Cu3In [No. 139] by r2SCAN+rVV10 => volume per atom 13.6 Å^3/atom